{"compound": "LaHBrI", "space_group": "R3m", "system": "at the lattice parameters of LaFBrI", "method": "HSE06+D3", "remark": "without LO-TO splitting", "highest optical phonon frequency at Γ [1/cm]": 860}
{"compound": "CrTiSi2C4", "space_group": "P3m1", "method": "MACE-MPA-0 (machine-learned potential)", "remark": "without LO-TO splitting", "highest optical phonon frequency at Γ [1/cm]": 706}
{"compound": "B3NP2", "space_group": "Imm2", "method": "PET-MAD-S 1.6 (machine-learned potential)", "remark": "without LO-TO splitting", "highest optical phonon frequency at Γ [1/cm]": 980}
{"compound": "MgPt2Al", "space_group": "P4/mmm", "method": "BEEF-vdW", "remark": "without LO-TO splitting", "highest optical phonon frequency at Γ [1/cm]": 318}